| crystal | symmetry | case | method | remark | result |
|---|---|---|---|---|---|
| CdSnSeTe | - | two-dimensional crystal, same cell size and shape as SnGeSeTe | rev-vdW-DF2 | - | density of states within about 0.2 eV of the Fermi level 0.176 states/eV per atom |
| NiSi | P213 | on the lattice of RuSi | GGA-PBEsol | - | density of states within about 0.2 eV of the Fermi level 0.412 states/eV per atom |
| TiMoN2 | P3m1 | - | PW91 | - | density of states within about 0.2 eV of the Fermi level 0.537 states/eV per atom; spin polarisation near the Fermi level -7.19 %; largest spin moment on one atom 0.209 μB |
| hexagonal silicon carbide (SiC) | P6₃/mmc | - | r²SCAN | - | density of states within about 0.2 eV of the Fermi level 0.073 states/eV per atom; energy relative to the P3m1 structure 850.9 meV/atom |
| cubic Al₃Au | Fm3̄m | same cell size and shape as AuGa₃ | GGA-PBEsol | doubtful | density of states within about 0.2 eV of the Fermi level 0.344 states/eV per atom |
| orthorhombic TiLaSi₂ | Pmn2₁ | - | LDA | - | density of states within about 0.2 eV of the Fermi level 0.664 states/eV per atom |
| tetragonal NiAgCaP₂ | I4̄m2 | same cell size and shape as BaAgNiP₂ | GGA-PBEsol | - | density of states within about 0.2 eV of the Fermi level 0.529 states/eV per atom |
| Al2PAs | R-3m | +1% biaxial strain in the (0001) plane | r²SCAN | - | density of states within about 0.2 eV of the Fermi level 0.315 states/eV per atom; mean Fermi velocity 6.678 10⁵ m/s |
| B2 RuTi | Pm3̄m | biaxially strained by +0.8% in the (110) plane | LDA | - | density of states within about 0.2 eV of the Fermi level 0.276 states/eV per atom; mean Fermi velocity 6.570 10⁵ m/s |
| Zr3BiN | Cmcm | - | revTPSS | - | density of states within about 0.2 eV of the Fermi level 0.600 states/eV per atom |
| trigonal cadmium phosphide (Cd₃P₂) | P3̄m1 | - | PBEsol+D3(BJ) | - | density of states within about 0.2 eV of the Fermi level 0.199 states/eV per atom |
| trigonal ordered In₀.₅Al₀.₅P₀.₅Sb₀.₅ | P3m1 | same cell size and shape as InGaPSb | GGA-PBEsol | - | density of states within about 0.2 eV of the Fermi level 0.095 states/eV per atom |